Simulation summary

r2SCAN meta-GGA gives a W–N defect pair (W_{In}–N_{O}) in bixbyite In₂O₃ (Ia3̄) (C1 geometry, q = +2) a nitrogen–tungsten bond distance in the defect center of 1.798 Å and a net spin magnetic moment of 0 Bohr magnetons.